Task: estimate the scalar-relativistic PBE0 result for an isolated neutral Ne–Sc atom pair (lowest-energy electronic solution found, head-on encounter, energy as E_CM) (remark: not checked against measurements).
Answer: closest-approach distance at 1000 eV 0.3942 Å and closest-approach distance at 3000 eV 0.2409 Å

Task: estimate the scalar-relativistic ωB97M-V result for an isolated pair of neutral Ne and Cs atoms (lowest electronic state found, head-on collision, by centre-of-mass energy) (remark: not checked against measurements; the basis may hold a barely bound electron too tightly).
Answer: closest-approach distance at 3000 eV 0.3391 Å

Q: What does scalar-relativistic ωB97M-V give for an isolated neutral C–Re atom pair (lowest-energy electronic solution found, head-on encounter, energy as E_CM) (remark: not checked against measurements)?
A: The closest-approach distance at 300 eV is 0.641 Å, the closest-approach distance at 1000 eV is 0.4407 Å and the closest-approach distance at 3000 eV is 0.2933 Å.

Task: estimate the scalar-relativistic CCSD(T) result for an isolated neutral Si–Zr atom pair (lowest-energy electronic solution found, head-on encounter, energy as E_CM) (remark: not checked against measurements).
Answer: closest-approach distance at 1 eV 1.798 Å, closest-approach distance at 3 eV 1.710 Å, closest-approach distance at 10 eV 1.528 Å, closest-approach distance at 30 eV 1.298 Å, closest-approach distance at 100 eV 1.024 Å and closest-approach distance at 300 eV 0.755 Å

Task: estimate the scalar-relativistic LDA result for an isolated neutral P–Hg atom pair (lowest-energy electronic solution found, head-on encounter, energy as E_CM) (remark: not checked against measurements).
Answer: closest-approach distance at 1000 eV 0.592 Å and closest-approach distance at 3000 eV 0.4147 Å

Task: estimate the scalar-relativistic MP2 result for an isolated neutral Na–Ga atom pair (lowest-energy electronic solution found, head-on encounter, energy as E_CM) (remark: not checked against measurements).
Answer: closest-approach distance at 1000 eV 0.4383 Å and closest-approach distance at 3000 eV 0.2887 Å

Task: estimate the scalar-relativistic LDA result for an isolated neutral K–Sb atom pair (lowest-energy electronic solution found, head-on encounter, energy as E_CM) (remark: not checked against measurements).
Answer: closest-approach distance at 1000 eV 0.600 Å and closest-approach distance at 3000 eV 0.4064 Å

Q: What does scalar-relativistic Hartree-Fock give for an isolated neutral Na–Hg atom pair (lowest-energy electronic solution found, head-on encounter, energy as E_CM) (remark: not checked against measurements)?
A: The closest-approach distance at 1 eV is 2.401 Å, the closest-approach distance at 3 eV is 2.023 Å, the closest-approach distance at 10 eV is 1.638 Å, the closest-approach distance at 30 eV is 1.334 Å, the closest-approach distance at 100 eV is 1.035 Å and the closest-approach distance at 300 eV is 0.781 Å.